We ran harmonic transition-state theory on rev-vdW-DF2 on the dissociation of adsorbed RuOF into adsorbed RuF and O on O-precovered Ru(0001) (3.9 O atoms per nm²) (1.02 nm² cell) (remark: this method missed its lab check on clean surfaces' barriers) and found that its base-10 logarithm of the forward reaction rate constant in s⁻¹ at 200 °C is 9.6, its base-10 logarithm of the forward reaction rate constant in s⁻¹ at 300 °C is 10.2, its base-10 logarithm of the forward reaction rate constant in s⁻¹ at 400 °C is 10.6 and its log10 of the reverse reaction rate per site in s⁻¹ at unit coverages and 300 °C is 8.2.